optB86b-vdW run on a parallel bilayer of WS2 sliding from AbA BcB to AbA CaC stacking, at -4% biaxial strain, sites lettered from the bottom, anions in capitals (remark: not checked against measurements) finished: peak interlayer shear stress = 438 MPa
r²SCAN+rVV10 run on a bilayer of GaSe-type GaInTe2 (Te-In-Ga-Te from the bottom) on GaSe-type GaInTe2 (Te-Ga-In-Te from the bottom) sliding from AbbA BaaB to AbbA CbbC stacking, sites lettered from the bottom, anions in capitals (remark: not checked against measurements; the shear stress is rough) finished: peak interlayer shear stress (out of AbbA BaaB stacking) = 258 MPa
r²SCAN+rVV10 run on parallel bilayer GaS sliding from the AbbA BccB to the AbbA CaaC configuration, anion sites in capitals, lowest plane first, at a biaxial strain of +2% (remark: not checked against measurements; the shear stress is rough) finished: peak interlayer shear stress = 306 MPa
rev-vdW-DF2 run on HfS2 bilayer with antiparallel layers shifting laterally from AbC AcB to AbC BaC stacking order, 2 GPa out-of-plane compression, bottom-to-top site notation, anions capitalized (remark: not checked against measurements) finished: peak interlayer shear stress = 478 MPa